Computed values

Task: estimate the LDA result for a (11-20) slab of Li2PbF6 (lithium hexafluoroplumbate) in P-31m (t_film = 7.6 Å).
Answer: ionization potential 7.78 eV

Q: What does r2SCAN give for BaThSb2 (11-20) in R-3m (t_film = 11.5 Å)?
A: The ionization potential is 3.53 eV.

Task: estimate the PBEsol result for AgNbSe3 (100) in Cmcm (t_film = 3.5 Å).
Answer: ionization potential 5.73 eV

Task: estimate the HSE06 result for a (100) film of Li5CuO4 (around 10 Å in thickness, indices relative to the ordered structure's axes, outermost Li exchanged for K).
Answer: ionization potential 1.67 eV

Task: estimate the PBEsol result for Ag2HgSnS3Te (010) in Cm (t_film = 12.3 Å).
Answer: ionization potential 5.75 eV

Task: estimate the r2SCAN result for HgZn2Te3 (010) in Cc (t_film = 6.6 Å).
Answer: ionization potential 5.35 eV

Task: estimate the HSE06@PBE result for the (010) surface of PbSO3 in P21/m (10.6 Å film).
Answer: ionization potential 6.87 eV

Q: What does HSE12s+SOC give for K5AuCl4 (110) in C2/m (t_film = 12.6 Å)?
A: The ionization potential is 5.26 eV.

Q: What does LDA give for Co substituting for Cr in a sheet of CrPS3Te (1 in 6)?
A: The ionization potential is 5.62 eV.

Q: What does TASK give for Ac2S2Te (11-20) in P-3m1 (t_film = 9.7 Å)?
A: The ionization potential is 4.39 eV.

Q: What does WC give for ordered BeSe0.5Te0.5 (110) in I-42d (t_film = 5.7 Å)?
A: The ionization potential is 5.74 eV.

Task: estimate the HSE06+D3 result for a sheet of SiP (silicon phosphide) in R3m (1-layer slab).
Answer: ionization potential 6.47 eV